First-principles data

We ran r²SCAN ΔSCF on r²SCAN+rVV10 geometries on an F atom (in ClF, which has no bond to the surface; bonded to Cl) of reacted ClF3 (split into ClF (with no bond to the surface), CH3F (with CH3 from the slab, with no bond to the surface) and F (on Si)) on CH<sub>3</sub>-capped (101) facet of SiO<sub>2</sub> in the α-cristobalite phase with 4.9 Si–CH<sub>3</sub> bonds per nm² (areal coverage of 0.61 per square nanometer) (remark: not checked against measurements; other products may be lower; less sure, as electrons probably drifted into a level that the hole pulls down) and found that its chemical shift ΔE<sub>b</sub> of the F 1s photoelectron line against its mean position for the different Cl-bonded F atoms in ClF<sub>3</sub> vapour is -1.01 eV and its final-state (screening) part of the F 1s shift (relative to F bonded to Cl in gaseous ClF3, the mean over its unlike such atoms) is -0.74 eV.
When an F atom (bonded to Ti; one of 3 alike) of intact adsorbed TiF4 on amorphous Al<sub>2</sub>O<sub>3</sub> with 7.2 OH groups/nm² (areal coverage of 0.90 per square nanometer) is calculated with r²SCAN ΔSCF on r²SCAN+rVV10 geometries (remark: not checked against measurements; one small patch, and a learned potential made the glass; the surface is metastable, as it has a lower form; partly dissociated, with a bond stretched by over 18%; a bond of the surface opens), the F 1s core-level shift with respect to Ti-bound F in gaseous TiF<sub>4</sub> is -3.59 eV, the ΔBE_initial(F 1s) vs. F bonded to Ti in TiF<sub>4</sub>(g) is -2.26 eV and the final-state contribution to the F 1s core-level shift relative to F bonded to Ti in gas-phase TiF<sub>4</sub> is -1.33 eV.
We ran PBEsol ΔSCF on r²SCAN+rVV10 geometries on an F atom (bonded to C; F-C 1.31 Å) of intact adsorbed hexafluorobutadiene on hydroxylated monoclinic HfO2(-111), with 2.3 terminal OH and 2.3 bridging OH per nm² (coverage 0.76 per nm²) (remark: not checked against measurements; a bond of the surface opens) and found that its F 1s BE relative to that of F bound to C in C<sub>4</sub>F<sub>6</sub> vapor (1.31 Å from the adjacent heavy atom) is -1.49 eV.
When an F atom (bonded to C; one of 6 alike) of intact adsorbed hexafluorobutadiene on Ru(0001), with a quarter layer of O in hcp hollows (2×2) (coverage 0.99 per nm²) is calculated with r²SCAN ΔSCF on r²SCAN+rVV10 geometries (remark: not checked against measurements; at best metastable, as a reacted form is lower; a bond of the surface opens), the F 1s binding energy shift relative to F bonded to C in gas-phase C<sub>4</sub>F<sub>6</sub> (1.31 Å from its heavy neighbor), with the adsorbate-free surface's work function added is -4.24 eV, the initial-state part of the F 1s shift (relative to F bonded to C in gaseous C4F6, 1.31 Å from its heavy neighbour, after adding the adsorbate-free surface's work function) is -1.38 eV and the final-state (screening) part of the F 1s shift (relative to F bonded to C in gaseous C4F6, 1.31 Å from its heavy neighbour, after adding the adsorbate-free surface's work function) is -2.86 eV.
We ran HSE06 ΔSCF on r²SCAN+rVV10 geometries on an F atom (in CHF2; bonded to C; one of 2 alike) of reacted CF2 (turned into CHF2 (with H from the slab, on Si)) on H/Si(110) (1 ML, one H on each top Si) (areal coverage of 0.80 per square nanometer) (remark: not checked against measurements; other products may be lower) and found that its F 1s core-level shift with respect to C-bound F in gaseous CF<sub>2</sub> is -4.36 eV.